Simulation summary

We ran r2SCAN on AgTlS in P-6m2 and found that its minimum optical phonon frequency ω_min at the Γ point (imaginary modes negative) is 52.08 cm-1.